Computed values

AlMe2Cl adsorbed on bare Si(111), with adatoms and rest atoms (2×2), coverage 0.65 per nm², reacted: split into AlCH3Cl (on Si) and CH3 (on Si), 1 Al-C bond opened by rev-vdW-DF2//r²SCAN+rVV10 (remark: the same calculation in r2SCAN+rVV10 missed its lab check; counts from the monomer, though the vapour can be largely dimers; other products may be lower) -> E_ads for reactive adsorption from the gas phase (negative if exothermic) -2.37 eV
AlEt3 adsorbed on amorphous SiO2 with 4.1 OH per nm², coverage 0.69 per nm², reacted: split into AlC4H10 (on O) and C2H5 (on Si), 1 Al-C bond opened by rev-vdW-DF2//r²SCAN+rVV10 (remark: the same calculation in r2SCAN+rVV10 missed its lab check; one small patch, and a learned potential made the glass; counts from the monomer, though the vapour can be largely dimers; the surface is metastable, as it has a lower form; other products may be lower) -> E_ads for reactive adsorption from the gas phase (negative if exothermic) -1.67 eV
SiH₃Cl on amorphous HfO₂ with 6.7 OH/nm², coverage 0.84 per nm², reacted: split into SiH3 (on O) and Cl (on Hf), 1 Si-Cl bond opened by RPBE-D3//r²SCAN+rVV10 (remark: not checked against measurements; one small patch, and a learned potential made the glass; other products may be lower) -> E_ads for reactive adsorption from the gas phase (negative if exothermic) -1.25 eV